First-principles data

We ran PBE on 2H-BaMnO₃ in P6₃/mmc (remark: doubtful: it includes the strain energy of another functional's geometry) and found that its energy of formation is -2.29 eV per atom.

When the (11-20) surface of SrSi2 in R-3m (3.9 Å film) is calculated with PBE, the work function is 2.59 eV.

When the Pb₂SeTe (110) surface in P4mm (t_film = 6.3 Å) is calculated with LDA, the ionization potential is 4.75 eV.

We ran HSE06+D3(BJ) on a sheet of Bi3SbTe6 in Cm (2 layers) and found that its ionization potential is 5.12 eV.

When a sheet of Hf2TiSe6 in R-3 (1 layer) is calculated with optB86b-vdW, the ionization potential is 5.40 eV.

We ran PBEsol on the LiInS₂ (11-20) surface in R3m (t_film = 3.8 Å) and found that its electron affinity is 3.42 eV.

We ran PBEsol on a neutral copper interstitial (Cuᵢ) in CuHfTiSb₃ in Pmm2 (24-atom supercell, referenced to the pure elements) and found that its defect formation energy is 0.57 eV.

When the PtPdGe₂ (100) surface in Pmn2₁ (t_film = 3.6 Å) is calculated with PBEsol, the surface energy is 1.03 J/m².

When Cd₂ZnTe₃ in Cc is calculated with PBEsol, the energy of formation is -0.38 eV per atom.

We ran PW91 on the ZrTi₄N₅ (001) surface in I4/m (t_film = 6.4 Å) and found that its work function is 2.58 eV.

We ran PBE+D3(BJ) on a sheet of VPtSe2Te2 in Cm (2 layers) and found that its work function is 4.59 eV.

We ran PW91 on Sb substituting for Pt in PtSeTe in P3m1 (25% Sb) and found that its density of states within about 0.4 eV of the Fermi level is 0.397 states/eV per atom.